Computed values

RuIrO4 [Cmmm] was studied in MS2 (remark: doubtful: it includes the strain energy of another functional's geometry), where its heat of formation equals -0.93 eV per atom.
Within DFT (PBEsol), Ga [Im-3m] is found to have a density of states within about 0.2 eV of the Fermi energy of 0.401 states/eV per atom and a Fermi velocity averaged over the Fermi surface of 16.57 10⁵ m/s.